Simulation summary

crystal; space group; system; method; remark; result
clean α-Al2O3(0001) surface; -; "surface O atom (bonded to 5 Al; 2.1 Å below the adsorbate-free surface's top heavy atom; one of 3 alike) beside the adsorbed product of the step SiMe2(NMe2)2 → SiMe2(NMe2)* + NMe2*, coverage 0.73 per nm²"; r²SCAN+rVV10; the product may have lower forms; "d_min(O–Al) 1.88 Å; longest O–Al bond length 2.26 Å"
CH4 (one molecule) on hexagonal bilayer SiO2 (free-standing, no defects); -; -; HSE06-D3(BJ) on r²SCAN+rVV10 geometries; r2SCAN+rVV10 missed its lab check on the few such cases measured; "adsorption energy E_ads in the physisorbed state (negative when bound) -0.139 eV; energy at the in-pore minimum relative to the free gas 0.432 eV"
HBr* dissociation into Br* and H* on the Si-terminated (10-11) surface of hexagonal MoSi2; -; -; harmonic transition-state theory on r²SCAN+rVV10//rev-vdW-DF2; "the same calculation in rev-vdW-DF2 missed its lab check on barriers; the surface itself rearranges"; log10 of the reverse rate constant in s⁻¹ at 300 °C, per site at unit coverages -3.1
hexagonal WC; -; -; RPBE + Boltzmann transport with electron-phonon scattering; the same calculation in r2SCAN missed its lab check; "ρ_ph along the a axis at 295 K 13.2 uOhm cm; ρ_ph along the c axis at 295 K 12.9 uOhm cm; phonon-limited electrical resistivity at 295 K from the direction-averaged conductivity 13.1 uOhm cm; carrier mean free path of the electrons at 295 K, as the ρλ product over the electron-phonon resistivity 20.9 nm"
Si(100)-(2×1):Cl with one Cl per dimer atom; -; reaction Cl* + Si2H6 → SiH3* + SiH3Cl, 1.18 nm² cell; HSE06-D3(BJ)//r²SCAN+rVV10; "not checked against measurements; the gaseous product is hardly bound there"; reaction energy from the separated reactants to the adsorbed products -0.31 eV
AlNi; #221; in tension along [111], other stresses relaxed; RPBE; -; "tensile Cauchy stress σ at a strain of 1% 2.51 GPa; tensile Cauchy stress σ at a strain of 2.5% 5.83 GPa; tensile Cauchy stress σ at a strain of 5% 10.4 GPa; tensile Cauchy stress σ at a strain of 7.5% 14.0 GPa; tensile Cauchy stress σ at a strain of 10% 16.5 GPa; tensile Cauchy stress σ at a strain of 12.5% 18.2 GPa"
In-doped AlN in the planar-constrained layered hexagonal phase (8.33% cation substitution, dopants sequentially filling neighboring (0001) planes); -; stress-free, Al44In4N48 cell; GGA-PBEsol; not checked against measurements; relative energy with respect to the wurtzite phase 239.9 meV per formula unit
a-SiOCN containing 11 at.% H (Si40O40N18C10H14 cell); -; reaction Si-N + NH3 → Si-NH2 + H-N of one molecule with one Si-N bond, at one 1.8 Å bond picked for a low transition state, with the attacked Si bonded to 1 O, 2 N and 1 C, and the leaving N to 3 Si at angles of 111° and 131° to the bond, in the product; r²SCAN+rVV10; the glass is a bond-switching model; "interatomic distance from the attacked Si center to the leaving-group N 2.96 Å; distance of the molecule's nitrogen atom from the attacked silicon atom 1.71 Å; separation between the incoming molecule's N and the transferred H 2.46 Å; distance d(N–H) between the leaving and transferred atoms 1.02 Å"
Si surface vacancy on Fe2P-structured Pd2Si(10-10) with mixed Pd–Si termination; -; ideal cut, lowest-energy termination; r²SCAN + transition-state theory with r²SCAN vibrations; "this method missed its lab check on pure metals' adatoms; the vibrations may not be converged with the k-points; the crystal distorts easily, so it may depend on the cell; may be far off, as the crystal is nearly unstable"; "log10 of the defect diffusion coefficient along [001] in cm²/s at 300 °C -14.2; log10(δD_s / cm³ s⁻¹) at 100 °C along [001], stoichiometric crystal -36.2; log10(δD_s / cm³ s⁻¹) at 300 °C along [001], stoichiometric crystal -27.1; log10(δD_s / cm³ s⁻¹) at 400 °C along [001], stoichiometric crystal -24.4"
Ge-N scission by HF at an oxidized Ge nitride surface (aqueous, cluster model Ge(OH)3-NHGe(OH)3); -; 3 further explicit waters, etchant at 1 mol/L, associative path; ωB97M-V/C-PCM//B3LYP-D4; this method missed its lab check; "Gibbs free energy of the reactant complex relative to the separated reactants at 25 °C 36.7 kJ mol⁻¹; G(TS1) − G(separated reactants) for Ge–F bond formation with H transfer at 25 °C 26.9 kJ mol⁻¹; ΔG for forming the first intermediate, an adduct, from the separate reactants at 25 °C 18.9 kJ mol⁻¹; G(TS2) − G(separated reactants) for H transfer at 25 °C 29.0 kJ mol⁻¹; G(INT2, adduct) − G(separated reactants) at 25 °C -23.1 kJ mol⁻¹; free energy at 25 °C of the third activated complex (cleavage of the Ge-N bond) with the separated reactants taken as zero -2.8 kJ mol⁻¹"
amorphous InGaZnO4 (cooled at 270 K/ps); -; "O atom (bonded to 3 Ga and 1 Zn; 3.14 Å from the defect) at an O vacancy holding one H (charge +1; as H on metal; the missing O was bonded to 1 In and 3 Zn; nearest metals Zn at 1.9 Å, Zn at 1.9 Å, Zn at 2.3 Å, In at 2.4 Å and Ga at 3.6 Å)"; HSE06 on r²SCAN geometries; "such values missed their lab check; a learned potential made the glass"; ¹⁷O NMR quadrupolar coupling parameter C_Q -3.07 MHz
thermal Mo ALD on Mo(110) using sequential pulses of CpMo(CO)2(NO), O3 and H2; -; doses: 10 Pa for 2 s then 100 Pa for 10 s then 100 Pa for 10 s, with 5 s purges; a mean-field microkinetic model on RPBE//rev-vdW-DF2 (worse than guessing on published processes); "this model missed its lab check; the model has no sink for the precursor's carbon, so any that stays limits growth; saturation is unsure, as dense layers rebuild the surface; no growth of Mo, with solid Mo4O11 favoured; that may be false, as this functional puts deposition too far uphill; not yet steady"; net Mo gain per ALD cycle at a substrate temperature of 200 °C 0.0051 atoms/nm²
asymmetric 40.5° grain boundary (5 -14 3)/(-5 -13 6) (Σ23) in fcc Au; -; -; PBEsol + Landauer transport; "the same calculation in r2SCAN missed its lab check; a form of nearly equal energy has another resistance; may not be converged"; "area-normalized resistance 0.276 fΩ m²; 1 − T̄ for electrons incident from the (5 -14 3) grain (T̄ = mean transmission probability) 19.9 %; 1 − T̄ for electrons incident from the (-5 -13 6) grain (T̄ = mean transmission probability) 19.2 %; Landauer G/A 0.7081 ×10¹⁵ S/m²"
antipolar orthorhombic (Pbca) ZrO2 with Ge on 12.5% of the cation sites, with the dopants clustered on neighbouring sites; -; stress-free, Zr28Ge4O64 cell; DFT-LDA; not checked against measurements; "short lattice constant of the pseudocubic cell 4.942 Å; pseudocubic lattice parameter b_pc, with a_pc ≤ b_pc ≤ c_pc 4.998 Å; long-axis lattice parameter of the pseudocubic cell 5.202 Å"
HfO2; #29; sulfur-for-oxygen substitution, on the 4a site with 3 Hf + 1 O neighbours at a mean 2.21 Å; r²SCAN with HSE06 band edges; "the host's gap may be too narrow; the carriers probably lie mostly on the host's atoms"; "(+2/0) transition level above the valence band 1.84 eV; (+2/0) transition level below the conduction band 4.24 eV"
gas-phase reaction [TiH4]2 → 2 TiH4; -; -; a collision-limit estimate on CCSD(T)//PBE0-D3(BJ); not checked against measurements; "upper limit of log10 k∞ (k∞ in s⁻¹) at 200 °C -6.6; upper limit of log10 k∞ (k∞ in s⁻¹) at 300 °C -2.6; upper limit of log10 k∞ (k∞ in s⁻¹) at 400 °C 0.2"
amorphous HfO2 and amorphous SiO2 between TiN(001) electrodes with 1.7 more O per nm²; -; "added N atom (bonded to 1 Ti at 1.89 Å and 2 Hf at 1.96 to 2.07 Å; 2.0 Å into the amorphous HfO2 from the electrode's outer plane) at N on O's site (2.0 Å into the amorphous HfO2 from the electrode's outer plane) in a stack"; PBEsol ΔSCF on r²SCAN geometries; "atoms' shifts narrowly missed their lab check; one small model of the interface"; "Fermi-level-referenced N 1s binding energy (calibrated with one measured line) 395.94 eV; N 1s core-electron binding energy (CEBE) minus its mean inside the electrode without the defect -1.45 eV; nitrogen 1s chemical shift excluding final-state screening, referred to the average photoemission line inside the electrode when the defect is not present -1.80 eV; screening term of ΔBE(N 1s) vs. avg. BE inside the electrode without the defect 0.35 eV"
diamond-cubic Ge; #227; arsenic interstitial defect, charge -1, no free-carrier scattering; HSE06 (partly with r²SCAN force constants) + T-matrix and Boltzmann transport; "the same calculation in r2SCAN missed its lab check on dopants that give free carriers; from a small supercell, whose images affect the defect strongly"; "lattice thermal conductivity at room temperature for a defect concentration of 1 × 10¹⁷ cm⁻³ 66.3 W/mK; phononic thermal conductivity at room temperature with 1 × 10¹⁸ defects per cubic centimeter 64.7 W/mK; lattice thermal conductivity κ_l (300 K, 1e19 defects/cm³) 55.2 W/mK; lattice thermal conductivity (LTC) with 1 × 10^20 defects/cm^3 at room temperature 31.9 W/mK; κ_lat(300 K) at a defect concentration of 1×10²¹ cm⁻³ 11.9 W/mK"
the gas-phase ligand exchange SnCl4 + AlH3 → SnHCl3 + AlH2Cl; -; -; PBE0-D3(BJ)//ωB97X-D3(BJ); not checked against measurements; H(products) − H(reactants) at 298 K -94.3 kJ mol⁻¹
aqueous cleavage of the Si-O bond of Si(CH3)3-OSi(OH)3 (a cluster model of a silylated oxide or low-k film) by HCl; -; 3 further explicit waters, etchant at 1 mol/L, its parts already together, direct path with no adduct; ωB97M-V/SMD//B3LYP-D4; this method missed its lab check; "in vacuo electronic energy contribution to the free energy of activation at 25 °C 59.6 kJ mol⁻¹; implicit solvation contribution to the free energy barrier at 25 °C -25.3 kJ mol⁻¹; zero-point component ΔE_ZPE of the Gibbs activation energy at 25 °C 9.9 kJ mol⁻¹; thermal contribution to the activation enthalpy (excluding zero-point energy) at 25 °C 2.3 kJ mol⁻¹; −TΔ‡S (25 °C) 49.1 kJ mol⁻¹"
gas-phase reaction Al(CH3CH(CH2)CH3)2(Me-amd) → Al(CH3CH(CH2)CH3)(Me-amd) + CH3CH(CH2)CH3; -; Me-amd: N,N'-dimethylacetamidinate; ωB97M-V//PBE0-D3(BJ); not checked against measurements; 298 K enthalpy of reaction 355.2 kJ mol⁻¹
amorphous InZnO_x (In/Zn = 1/3); -; "Zn atom (bonded to 4 O; 3.62 Å from the defect) at an O vacancy (charge 0; the missing O was bonded to 2 In and 2 Zn; nearest metals In at 1.4 Å, Zn at 2.1 Å, In at 2.7 Å, Zn at 3.2 Å and Zn at 3.3 Å)"; HSE06 on r²SCAN geometries; "such values missed their lab check; a learned potential made the glass; includes a lasting rearrangement of the glass"; ⁶⁷Zn NQCC (C_Q) 17.0 MHz
clean TiN(100) surface; -; "(2,4-dimethylpentadienyl)(ethylcyclopentadienyl)ruthenium adsorbed on a full inhibitor layer of bis(dimethylamino)dimethylsilane (bound by SiMe2(NMe2)2 → SiC4H12N* + C2H6N*; 1.1 per nm²), less one molecule per cell,, 1.78 nm² cell"; transition-state theory on rev-vdW-DF2//r²SCAN+rVV10; "not checked against measurements; its electronic state is in doubt; with estimated vibrations"; "Arrhenius activation energy of molecular desorption at 250 °C 0.88 eV; decadic logarithm of the molecular desorption rate constant in s⁻¹ at 150 °C 8.4; decadic logarithm of the molecular desorption rate constant in s⁻¹ at 250 °C 10.4; decadic logarithm of the molecular desorption rate constant in s⁻¹ at 350 °C 11.8"
polar orthorhombic (Pca21) ZrO2 with La on 3.12% of the cation sites and Ta on 3.12% of the cation sites; -; stress-free, one quasi-random Zr30LaTaO64 cell, lowest unconstrained path found for polarization reversal in 32 formula units; HSE06 on r²SCAN+rVV10 geometries; not checked against measurements; energy barrier to polarisation reversal, ΔE_b 31.7 meV per formula unit